α-cristobalite SiO2(101) with 4.9 single silanols per nm², W atom (in C10H24N3W; bonded to 3 N, and to O of the surface) of the adsorbed product of the step O-H* + W(NtBu)2(NMe2)2 → O-W(NtBu)2(NMe2)* + HNMe2, coverage 0.61 per nm² | HSE06 ΔSCF on r²SCAN+rVV10 geometries (remark: not checked against measurements; the product may have lower forms; less sure for a transition metal in a compound) | core-level W 4f7/2 binding-energy shift (relative to W bonded to 4 N in gaseous W(NtBu)2(NMe2)2): 0.91 eV
pristine molybdenum (110) substrate, W atom (in Cl4W; bonded to 4 Cl, and to 3 Mo of the surface) of the adsorbed product of the step WCl5 → WCl4* + Cl*, areal coverage of 0.89 per square nanometer | RPBE ΔSCF on r²SCAN+rVV10 geometries (remark: not checked against measurements; the product may have lower forms; less sure for a transition metal in a compound) | core-level W 4f7/2 binding-energy shift (relative to W bonded to 6 F in gaseous WF6, after adding the adsorbate-free surface's work function): -9.16 eV